InP [F-43m], ordered alloy with Si on 1 of 8 In sites, neutral In7SiP8 cell of symmetry F-43m, in shear on (111) along [11-2], other stresses relaxed / DFT (r2SCAN) / distance between the In-P neighbours that the load stretches most (at 0% shear strain): 2.597 Å / distance between the In-P neighbours that the load stretches most (at 1.4% shear strain): 2.598 Å / distance between the In-P neighbours that the load stretches most (at 3.5% shear strain): 2.599 Å / distance between the In-P neighbours that the load stretches most (at 7% shear strain): 2.598 Å / distance between the In-P neighbours that the load stretches most (at 10.5% shear strain): 2.598 Å / distance between the In-P neighbours that the load stretches most (at 14% shear strain): 2.605 Å